Calculated properties

amorphous SiO2 with 4.1×10¹⁴ OH/cm², reaction O-H* + Ru(EtCp)2 → O-Ru(EtCp)* + EtCpH (Ru(EtCp)2 = bis(ethylcyclopentadienyl)ruthenium) at a full inhibitor layer of (dimethylamino)dimethyl(3,3,3-trifluoropropyl)silane (bound by SiMe2(C2H4CF3)(NMe2) + H* → SiC5H10F3* + C2H7N; 2.1 per nm²), 1.45 nm² slab cell, gas phase at 10 Pa by transition-state theory on ωB97M-V//r2SCAN+rVV10 (remark: not checked against measurements; one patch of a glass that a learned potential made; the separated products may be too high; the slab has a lower form; with estimated vibrations) => Arrhenius activation energy for desorption of the gaseous product at 250 °C 0.90 eV, log10 k_des (k_des in s⁻¹) for the gaseous product at 250 °C 11.8
amorphous HfO2 with 6.7 F per nm², reaction [C4H9S]* + MoO2Cl2 → Cl* + [C4H9S]MoO2Cl at a full inhibitor layer of butanethiol (bound by BuSH + F* → C4H9S* + HF; 4.2 per nm²), less one molecule per cell,, 1.19 nm² cell, gas at 10 Pa by transition-state theory on HSE06-D3(BJ)//r2SCAN+rVV10 (remark: not checked against measurements; one patch of a glass that a learned potential made; other bonds change too; the slab has a lower form; with estimated vibrations) => Arrhenius activation energy for desorption of the gaseous product at 400 °C 1.30 eV, log10 k_des (k_des in s⁻¹) for the gaseous product at 400 °C 9.8
amorphous Al2O3 with 7.2×10¹⁴ OH/cm², reaction [C2H5S2]* + MoCl5 → Cl* + [C2H5S2]MoCl4 at a full inhibitor layer of 1,2-ethanedithiol (bound by ethanedithiol + OH* → C2H5S2* + H2O; 2.7 per nm²), 1.11 nm² slab cell, gas phase at 10 Pa by transition-state theory on r2SCAN+rVV10 (remark: not checked against measurements; one patch of a glass that a learned potential made; the separated products may be too high; the slab has a lower form; with estimated vibrations) => Arrhenius activation energy for desorption of the gaseous product at 400 °C 1.04 eV, log10 of the frequency factor for desorption of the gaseous product in s⁻¹ at 400 °C 19.9, log10 k_des (k_des in s⁻¹) for the gaseous product at 400 °C 12.1
a-Si3N4 with an areal density of 4.3 per nm² for NH2 and 4.3 per nm² for NH, reaction N-H* + Co(iPr-amd)2 → N-Co(iPr-amd)* + HiPr-amd (Co(iPr-amd)2 = bis(N,N'-diisopropylacetamidinato)cobalt), 2.33 nm² slab cell, gas phase at 10 Pa by transition-state theory on optB88-vdW//r2SCAN+rVV10 (remark: not checked against measurements; its edge-sharing tetrahedra may be unusually reactive; one patch of a glass that a learned potential made; the slab has a lower form) => Arrhenius activation energy for desorption of the gaseous product at 250 °C 1.15 eV, log10 k_des (k_des in s⁻¹) for the gaseous product at 250 °C 8.2
w-CoO(0001) with a bridging OH density of 5.7 × 10¹⁴ cm⁻² (Co native oxide model), reaction Mo(PhEt)2 → Mo(PhEt)* + PhEt (Mo(PhEt)2 = bis(ethylbenzene)molybdenum), 1.40 nm² slab cell, gas phase at 10 Pa by transition-state theory on rev-vdW-DF2//r2SCAN+rVV10 (remark: not checked against measurements; this method nearly closes the oxide's gap) => Arrhenius activation energy for desorption of the gaseous product at 250 °C 0.54 eV, log10 k_des (k_des in s⁻¹) for the gaseous product at 250 °C 12.2
TiN(100) (clean surface), reaction C4H10O3P* + H2 → BuPO3H2 + H* at a full inhibitor layer of butylphosphonic acid (bound by BuPO3H2 → PC4H10O3* + ½ H2; 5.6 per nm²), 1.78 nm² slab cell, gas phase at 10 Pa by transition-state theory on rev-vdW-DF2//r2SCAN+rVV10 (remark: r2SCAN+rVV10 missed its lab check on layers' densities and losses) => Arrhenius activation energy for desorption of the gaseous product at 250 °C 1.32 eV, log10 k_des (k_des in s⁻¹) for the gaseous product at 250 °C 9.9
clean W(110), reaction C6H5S* + H2 → PhSH + H* at a full inhibitor layer of benzenethiol (bound by PhSH → C6H5S* + ½ H2; 2.0 per nm²), 1.48 nm² slab cell, gas phase at 10 Pa by transition-state theory on optB88-vdW//r2SCAN+rVV10 (remark: r2SCAN+rVV10 missed its lab check on layers' densities and losses) => Arrhenius activation energy for desorption of the gaseous product at 250 °C 2.27 eV, log10 k_des (k_des in s⁻¹) for the gaseous product at 250 °C -3.1
bare Cu(111), reaction [C5HF6O2]* + Ru(tmm)(CO)3 → [C5HF6O2]Ru(tmm)(CO)2* + CO (Ru(tmm)(CO)3 = tricarbonyl(trimethylenemethane)ruthenium) at a full inhibitor layer of hexafluoroacetylacetone (enol) (bound by Hhfac → C5HO2F6* + ½ H2; 2.7 per nm²), 1.48 nm² cell, gas at 10 Pa by transition-state theory on rev-vdW-DF2//r2SCAN+rVV10 (remark: not checked against measurements; the separated products may be too high; with estimated vibrations) => Arrhenius activation energy for desorption of the gaseous product at 250 °C 0.17 eV, log10 k_des (k_des in s⁻¹) for the gaseous product at 250 °C 12.9